DFT results

HSE06 on r2SCAN geometries gives a Zn atom (neighbours O at 1.88, 1.96 and 2.00 Å; nearest metal In at 3.02 Å; 2.09 Å from the defect) at an O vacancy (charge +1; the missing O was bonded to 1 In and 2 Zn; nearest metals Zn at 2.1 Å, Zn at 2.2 Å, In at 2.2 Å, Zn at 3.5 Å and In at 5.0 Å) in low-density non-crystalline InGaZnO4 (mass density 5.24 g/cm³) (remark: a learned potential made the glass; this form is never the stable one in HSE06) a s-orbital spin population in the atom's PAW sphere of 0.008 electrons, a p spin population ρp inside the atom's PAW sphere of 0.009 electrons and a d-projected spin population within the atomic PAW sphere of 0.011 electrons.
HSE06 on r2SCAN geometries gives a Zn atom (neighbours O at 1.92, 1.98, 1.98 and 2.00 Å; H at 1.70 Å; nearest metal Zn at 2.83 Å; 1.7 Å from the defect) at interstitial H (charge 0; as H on metal; nearest metals Zn at 1.7 Å, In at 2.3 Å, In at 2.5 Å, In at 3.1 Å and Zn at 3.2 Å) in amorphous multicomponent oxide with In, Ga and Zn cations in a mole ratio of 5:1:6 (remark: a learned potential made the glass; the structure isn't a minimum in HSE06; this form is never the stable one in HSE06) a s-orbital spin population in the atom's PAW sphere of -0.013 electrons, a p spin population ρp inside the atom's PAW sphere of -0.003 electrons and a d-projected spin population within the atomic PAW sphere of 0.092 electrons.
HSE06 on r2SCAN geometries gives a Ga atom (neighbours O at 1.84, 1.85 and 1.89 Å; nearest metal Ga at 3.17 Å; 3.75 Å from the defect) with the most spin in its sphere at an O vacancy holding two H (charge +1; as one H on metal and a hydroxyl; the missing O was bonded to 3 Ga; nearest metals Ga at 2.0 Å, Ga at 2.2 Å, Ga at 2.6 Å, Ga at 2.7 Å and Ga at 2.9 Å) in amorphous Ga2O3 (remark: a learned potential made the glass; this form is never the stable one in HSE06) a s-orbital spin population in the atom's PAW sphere of 0.150 electrons, a p spin population ρp inside the atom's PAW sphere of 0.134 electrons and a d-projected spin population within the atomic PAW sphere of 0.006 electrons.
HSE06 on r2SCAN geometries gives a Zn atom (neighbours O at 1.93, 1.93 and 2.02 Å; nearest metal Zn at 2.74 Å; 1.94 Å from the defect) at an O vacancy (charge +1; the missing O was bonded to 4 Zn; nearest metals Zn at 1.9 Å, Zn at 1.9 Å, Zn at 2.0 Å, Zn at 2.1 Å and Zn at 3.5 Å) in In-Zn-O in the amorphous phase (In:Zn at. ratio 1:5) (remark: a learned potential made the glass; it may ionize in a larger cell; this form is never the stable one in HSE06) a s-orbital spin population in the atom's PAW sphere of 0.036 electrons, a p spin population ρp inside the atom's PAW sphere of 0.042 electrons and a d-projected spin population within the atomic PAW sphere of 0.007 electrons.